DFT results

- PH3 on OH/H-terminated GaN(10-10), one OH per top Ga and one H per top N, 1.01 intact molecules per nm²: r2SCAN+rVV10 shortest non-bonded adsorbate P to surface H distance 2.75 angstrom, largest P-H bond length change upon adsorption -0.003 angstrom